Computed values

[r²SCAN+rVV10 with HSE06 band edges] Pm-3m SrHg(110) on Pnma CaSnO3(001) (remark: this method failed a lab check: a barrier's change between two metals on one substrate): E_c − E_F at the interface = 0.704 eV, E_F − E_v at the interface = 3.50 eV
[r²SCAN+rVV10 with HSE06 band edges] lanthanum copper oxysulfide (101) (P4/nmm) on an alumina(0001) (R-3c) substrate: band offset VBM(LaCuOS) − VBM(Al2O3) = 3.60 eV, band offset CBM(LaCuOS) − CBM(Al2O3) = -1.74 eV
[r²SCAN+rVV10] I-42d MgGeP2(100) on P63/mmc K3Sb(0001): interface separation energy = 0.874 J/m^2, shortest distance across the interface = 2.57 angstrom, interface dipole potential = 2.73 eV
[r²SCAN+rVV10 with HSE06 band edges] zirconia(210) (Pca2_1) on an yttrium tantalate (001) (P2/c) substrate: band offset VBM(ZrO2) − VBM(YTaO4) = 0.614 eV, band offset CBM(ZrO2) − CBM(YTaO4) = 0.483 eV
[r²SCAN+rVV10 with HSE06 band edges] aluminum(110) (Fm-3m)/Fe3Al2Si3(001) (P-1) Schottky contact (remark: this method failed a lab check: a barrier's change between two metals on one substrate): E_c − E_F at the interface = 0.721 eV, E_F − E_v at the interface = 0.283 eV
[r2SCAN meta-GGA] NaBiF4 (sodium bismuth tetrafluoride) (P4/mmm), (100) facet: specific surface energy = 0.43 J/m^2
[r2SCAN meta-GGA] MgZn3Te4 (I-42m) (remark: the crystal is unstable): exothermicity of the reaction with Mg(s) = 1.02 eV per Mg atom
[r²SCAN+rVV10 with HSE06 band edges] MgAu(111) (Pm-3m)/ruthenium ditelluride (111) (Pa-3) Schottky contact, fit 3 (remark: this method failed a lab check: a barrier's change between two metals on one substrate): E_c − E_F at the interface = -0.495 eV, E_F − E_v at the interface = 1.20 eV
[r2SCAN meta-GGA] ReSi on Si(110): interface energy = 1.27 J/m^2
[r2SCAN meta-GGA] Mn3Fe3Ga2 (Pmmm): net magnetization = 0.00 Bohr magnetons per atom
[r²SCAN+rVV10] lead selenide (110) (Fm-3m)/lutetium stannate (110) (Fd-3m) junction: interface separation energy = 0.581 J/m^2, shortest distance across the interface = 2.35 angstrom, interface dipole potential = -0.0357 eV
[r²SCAN+rVV10] aluminum(100) (Fm-3m)/platinum dioxide (110) (Pnnm) junction (remark: this method failed a lab check: work of separation): interface separation energy = 4.12 J/m^2